Simulation summary

gaseous Hf(OMe)4(CO)⁻, doublet, anion of: carbonyltetramethoxohafnium by ωB97X-D3(BJ) => highest Hirshfeld spin population on one methoxo ligand 0.02, Hirshfeld spin population on the carbonyl ligand 0.73
gaseous Hf(OMe)4(NCMe)⁺, doublet, cation of: (acetonitrile)tetramethoxohafnium by ωB97X-D3(BJ) => highest Hirshfeld spin population on one methoxo ligand 0.94, Hirshfeld spin population on the acetonitrile ligand 0.00